Computed values

La4As3 in I-43d, no. 220 by the RPA on the bulk modulus (on r2SCAN's orbitals) => bulk modulus by the RPA 70.4 GPa